Computed values

We ran HSE06 on an In dopant on a Pb site (InPb) in orthorhombic Ba-Ca-Pb compound BaCaPb (Pnma) (1-in-8 replacement) and found that its net spin moment of the cell is 1 μB and its largest spin moment on one atom is 0.187 μB.
In experiments on undoped CdTe (cubic, F-43m), the band gap is 1.45 eV. When Sn substituting for Te in zinc-blende CdTe (F-43m) (1 in 16) is calculated with HSE06, the theoretical widest gap near the Fermi level is 0.397 eV, the net spin moment of the cell is 2 μB and the largest spin moment on one atom is 0.465 μB.
We ran LDA on monoclinic La-Pd-Cu-Sn compound LaPdCuSn₂ (P2₁/m) and found that its density of states within about 0.2 eV of the Fermi level is 0.463 states/eV per atom.
When tetragonal lanthanum iridium indium arsenide La₂Ir₄InAs₃ (P4̄m2) is calculated with optPBE-vdW, the density of states within about 0.4 eV of the Fermi level is 0.525 states/eV per atom.